First-principles data

Q: What does revPBE give for neutral Cd on the Te site (next to 4 Hg) in CdHg2Te3 [P3m1, trigonal] (24-atom cell, chemical potentials of the pure elements) (remark: doubtful: it includes the strain energy of another functional's geometry)?
A: The defect formation energy is 2.3 eV.

Task: estimate the PBEsol result for substitutional As on the Si site (next to 9 Si, 2 Ti and 3 Zr) in ordered Zr0.5Ti0.5Si2 [F222, orthorhombic] (doped with 6.25% arsenic).
Answer: density of states within about 0.4 eV of the Fermi level 0.311 states/eV per atom